DFT results

1. Bi2Sb4SeTe8 [C2/m, No. 12]: PBEsol+D3(BJ) (remark: doubtful: it includes the strain energy of another functional's geometry) energy of formation -0.1 eV/atom
2. Pd7SnPb7 [Pm, No. 6]: PET-MAD-S 1.6 (machine-learned potential) energy of formation -0.3 eV/atom
3. ordered RhIn0.2Al0.8 [P4/mmm, No. 123]: DFT (LDA) (remark: doubtful: it includes the strain energy of another functional's geometry) energy of formation -1.0 eV/atom
4. SrCaAuAl [Amm2]: DFT-r2SCAN energy of formation -0.5 eV/atom
5. YScPd2Ga2 [P-3m1, No. 164]: DFT-PBEsol energy of formation -0.9 eV/atom
6. Y3LuCu4C4 [I-42m, No. 121]: optPBE-vdW (remark: doubtful: it includes the strain energy of another functional's geometry) energy of formation -0.3 eV/atom
7. CaIn2Ga2 [I4/mmm]: PET-OMat-S (machine-learned potential) energy of formation -0.3 eV/atom
8. Ba2Pd2Se3S [Pm]: DFT-r2SCAN energy of formation -1.4 eV/atom
9. IrPdSi2 [Pmc2_1, No. 26]: vdW-DF (remark: doubtful: it includes the strain energy of another functional's geometry) energy of formation -0.4 eV/atom
10. RbK2P [Fm-3m, No. 225]: DFT (LDA) (remark: doubtful: it includes the strain energy of another functional's geometry) energy of formation -0.2 eV/atom
11. YZrCu2Ga2 [P-6m2]: DFT-PBEsol energy of formation -0.5 eV/atom
12. Ra2TeF2 [I4/mmm, No. 139]: DFT-r2SCAN energy of formation -3.3 eV/atom
13. ordered In0.875Ga0.125Se [Cm, No. 8], two-dimensional (2D) nanosheet, 1L: rVV10 energy of formation -0.4 eV/atom
14. LaGaAl2O6 [P-1]: DFT-HSE06 energy of formation -2.9 eV/atom
15. PdNi2Si2 [P4/mbm]: DFT (LDA) (remark: doubtful: it includes the strain energy of another functional's geometry) energy of formation -0.6 eV/atom
16. Ba2In5Al2Ga [P-4m2, No. 115]: PET-OMAD-S (machine-learned potential) energy of formation -0.3 eV/atom
17. chalcopyrite CuGaTe2: DFT-r2SCAN energy of formation -0.4 eV/atom; vs measured: formation enthalpy -0.4358 eV/atom
18. YNbAsO [P4/nmm, No. 129]: DFT-HSE06 (remark: doubtful: it includes the strain energy of another functional's geometry) energy of formation -2.1 eV/atom
19. Zr3MoRu2Si3 [Amm2]: DFT-r2SCAN energy of formation -0.9 eV/atom
20. LiFeCl4 [I-4]: DFT (LDA) energy of formation -1.3 eV/atom
21. PbGe4O9 [P-6c2]: DFT-r2SCAN energy of formation -1.7 eV/atom
22. Ca2HfBiO6 [C2/m, No. 12]: optPBE-vdW (remark: doubtful: it includes the strain energy of another functional's geometry) energy of formation -2.8 eV/atom
23. Hf2PSe2 [R-3m], sheet, 1 layer: MACE-MPA-0 (machine-learned potential) (remark: doubtful: it includes the strain energy of another functional's geometry) energy of formation -1.3 eV/atom
24. Co3Si2Ge [P-3m1, No. 164]: PET-OMat-S (machine-learned potential) energy of formation -0.3 eV/atom